Calculated properties

| Compound | Symmetry | Case | Theory | Remark | Result | measured |
|---|---|---|---|---|---|---|
| Be₃Ta | #166 | - | DFT-LDA | - | formation energy per atom -0.22 eV per atom | - |
| SbB₃O₆ | #5 | wavelength: 546 | HSE06 with independent particles | - | α_HSE06(546 nm) 0 per μm; HSE06 high-frequency dielectric constant in the independent-particle approximation 3.16; V_d (HSE06 bands) 42.7 | - |
| cubic ScB₁₂ | - | - | r²SCAN+rVV10 | - | D_calc 2.87 g/cm3; formation energy with respect to competing phases -19 meV/atom; atomisation energy per atom 6.37 eV per atom; N(E_F) 0.08 per eV per atom | density 2.836 g/cm³ (cubic, X-ray density) |
| Sc₃Se₂S | #71 | - | r²SCAN+rVV10 | - | D_calc 4.66 g/cm3; formation energy with respect to competing phases 48 meV/atom; atomisation energy per atom 5.46 eV per atom; N(E_F) 0.50 per eV per atom | - |
| BiLiBr₄ | #12 | - | r²SCAN+rVV10 | - | G-modulus 9 GPa; modulus of elasticity in tension 22 GPa | - |
| In₂K₂Sb₃ | #14 | - | r²SCAN+rVV10 | - | incompressibility 23 GPa | - |
| HgAg₂SiO₄ | #42 | - | r2SCAN meta-GGA | - | atomic volume 14.4 A^3/atom | - |
| ZrSnF6 | P2/c | - | HSE06 hybrid DFT | - | computed min. direct gap 5.03 eV | - |
| h-MgO | #194 | - | r²SCAN+rVV10 | - | total magnetic moment per atom 0.00 μ_B/atom | - |
| Zr₈N₈HI₈ | #25 | - | r²SCAN+rVV10 | - | formation energy per atom -1.55 eV per atom | - |
| AgP₁₅ | #2 | - | the study of doping limits (r²SCAN+rVV10, against HSE06's band edges) | - | p-type doping limit relative to the valence band maximum 0.31 eV; n-type Fermi-level limit below E_C 0.36 eV | - |
| ZnCu₃La₃ | #63 | - | r2SCAN meta-GGA | - | formation energy per atom -0.20 eV per atom | - |
| Ir₂RuSi₂ | #187 | - | r2SCAN meta-GGA | - | total magnetic moment per atom 0.00 μ_B/atom | - |
| CuTi₂N | #194 | - | r²SCAN, harmonic | - | r2SCAN frequency of the lowest optical mode at Γ (negative values denote imaginary frequencies) 46 1/cm; r2SCAN wavenumber of the highest optical mode at Γ excluding the non-analytical term 591 1/cm; min. cell-doubling phonon freq. (r2SCAN, imaginary as negative) 30 1/cm; r2SCAN most negative phonon frequency (0 if no imaginary modes) 0 1/cm; max. phonon freq. (r2SCAN) 615 1/cm; mean phonon wavenumber at the r²SCAN level 301 1/cm | - |
| Sc₂Ba₂Ge₂O | #139 | - | r²SCAN+rVV10 | - | D_calc 5.10 g/cm3; formation energy with respect to competing phases -37 meV/atom; atomisation energy per atom 4.99 eV per atom; N(E_F) 0.01 per eV per atom | - |
| zinc blende Ge₀.₅Si₀.₅ | - | (110) surface | r2SCAN meta-GGA | on (110), nearest to Ge and Si | r2SCAN activation energy for H₂ dissociation from the gas phase 0.235 eV; E_TS(H₂ dissociation, r²SCAN) 0.24 eV | - |